Computed values

Task: estimate the r2SCAN+U result for NaMn4O8 (P4_2/m) (element: Na).
Answer: average binding energy of sodium to the host lattice 3.19 eV, average potential vs. Na metal for complete Na removal 3.19 V, volume expansion on Na insertion, relative to the empty host 3.4 %, energy above competing phases after complete Na removal 8 meV atom⁻¹ and maximum strain on full Na extraction 1.7 %